First-principles data

| Crystal | Symmetry | Method | Remark | Result | experiment |
|---|---|---|---|---|---|
| diamond cubic Si | Fd-3m | r2SCAN | - | incompressibility 98 GPa | bulk modulus = 97.8 GPa (single crystal, 293 K, from single-crystal elastic constants) |
| TiGeSi₂N₄O₂ | P1, No. 1 | PBE | doubtful | electron effective mass 2.16 m_e | - |